First-principles data

Formula & Case & Functional & Remark & Core-level Ir 4f7/2 binding energy (from the Fermi level, calibrated to one measured line) [eV] & Core-level Ir 4f7/2 binding-energy shift (relative to the substrate's own line) [eV] \\
\hline
bare Ir(111) surface & surface Ir atom (bonded to 9 Ir, and to O of the adsorbate; level with the adsorbate-free surface's top heavy atom) beside intact adsorbed H2O2, θ = 0.98 nm⁻² & RPBE ΔSCF on r²SCAN+rVV10 geometries & at best metastable, as a reacted form is lower & 60.64 & -0.16 \\